First-principles data

GGA-PBEsol predicts that a (100) film of HfPd2Au6 (about 12 Å thick (on the ordered crystal's own axes), with Hg for the outermost Au) has a work function of 4.42 eV.
HSE06 hybrid DFT gives Cd substituting for Ga in Hf6RuGa2 (space group P-62m) (1 in 6) (remark: doubtful) a substitution energy of 1.59 eV.
optB88-vdW gives Ni4Cu3 (space group I4/mmm) a density of states within about 0.2 eV of the Fermi level of 1.182 states/eV per atom, a spin polarisation near the Fermi level of -65.03 % and a largest spin moment on one atom of 0.452 μB.
GGA-PBEsol predicts that Mn substituting for Ta (site 3 of 4) in Ta4V2C3 (space group P3m1) (1 in 16) (remark: doubtful) has a net spin moment of the cell of 1.382 μB.
PET-OMat-S (machine-learned potential) predicts that MgCd2Te2Se (space group P1) has a transverse speed of sound in a polycrystal of 1.675 km/s and an elastic Debye temperature of 174.0 K.
AM05 predicts that Ga substituting for B in AlB2-type ScB2 (space group P6/mmm) (1 in 16) (remark: doubtful: it includes the strain energy of another functional's geometry) has a substitution energy of 2.32 eV.
HSE06 hybrid DFT predicts that Pt5Pd3 (space group P4/mmm) (remark: doubtful: it includes the strain energy of another functional's geometry) has a formation energy of -0.02 eV/atom.
GGA-PBEsol gives a rhodium-for-cobalt substitution in FeCoAl2 (space group P4/mmm) (substitution level 1/8) a density of states within about 0.4 eV of the Fermi level of 0.751 states/eV per atom, a spin polarisation near the Fermi level of -36.02 %, a net spin moment of the cell of 3.793 μB and a largest spin moment on one atom of 0.557 μB.
SCAN+rVV10 predicts that a neutral Sn vacancy in La2Y2Sn2O (space group I4/mmm) (35-atom cell) has a density of states within about 0.4 eV of the Fermi level of 0.812 states/eV per atom.
HSE06 hybrid DFT predicts that a nickel-for-copper substitution in CaCu3Ir4O12 (space group Im-3) (substitution level 1/6) has a density of states within about 0.4 eV of the Fermi level of 0.301 states/eV per atom.
HSE06 hybrid DFT predicts that the (010) surface of Y7Pt2Se2 (space group Imm2) (15.1-Å-thick slab) (remark: doubtful: it includes the strain energy of another functional's geometry) has a surface energy of 1.48 J/m2.
GGA-PBEsol gives GaAl3AsSb3 (space group P3m1) (remark: without LO-TO splitting) a highest zone-center phonon frequency of 346 cm-1.
HISS predicts that KEuPdO3 (space group C2/m) has a net magnetic moment of 1.00 μB/atom.
r2SCAN+SOC predicts that the (100) surface of BaMgAg (space group P4/nmm) (9.4-Å-thick slab) has a work function of 2.74 eV.
GGA-PBEsol predicts that an oxygen-for-sulfur substitution in Pd3In2S2 (space group R-3m) (substitution level 1/8) has a substitution energy of 0.12 eV.
r2SCAN meta-GGA predicts that Sc4C2STe (space group Amm2) has a theoretical band gap of 0.00 eV.
r2SCAN+SOC predicts that a neutral platinum-on-gallium antisite defect (site 2 of 3) in Ba2Pt3PdGa4 (space group C222) (supercell of 30 atoms) has a density of states within about 0.4 eV of the Fermi level of 0.474 states/eV per atom.
r2SCAN meta-GGA predicts that the (010) surface of AgInTe2 (space group Pna21) (4.5-Å-thick slab) has an ionization energy of 5.65 eV.
r2SCAN meta-GGA predicts that a vanadium-for-cobalt substitution (6-fold site) in Hf4Co7Ge6 (space group Im-3m) (substitution level 1/14) has a lattice constant a of 7.804 Å, a mean distance from the doped site to its 6 nearest neighbours of 2.521 Å and a change in volume per atom of 0.945 %.
TM gives a neutral Pd-on-Te antisite in Pd3Te2 (space group R32) (35-atom cell) a density of states within about 0.4 eV of the Fermi level of 0.510 states/eV per atom.
HSE06 hybrid DFT gives the (11-20) surface of CsNaCd2Sb2 (space group P-3m1) (4.8-Å-thick slab) a theoretical band gap of 1.33 eV.
r2SCAN meta-GGA gives the (110) surface of MnCo2Ga8 (space group Cmmm) (19.2 Å film) a net magnetic moment of 0.29 μB/atom.
PBEsol+DMFT predicts that a neutral S vacancy (6-fold site) in Na2NbVS4 (space group P-6m2) (32-atom cell) has a largest lasting moment of a d shell in the paramagnet of 0.248 μB and a largest instantaneous moment of a d shell of 1.889 μB.
DD-RSH-CAM predicts that a cesium-for-potassium substitution in KHO (space group P21/c) (substitution level 1/24) (remark: doubtful: the cells may differ in a second way, such as a distortion that only some of them made, so their differences needn't come from the stated change) has a theoretical widest gap near the Fermi level of 8.423 eV and a theoretical gap between filled and empty levels of 8.423 eV.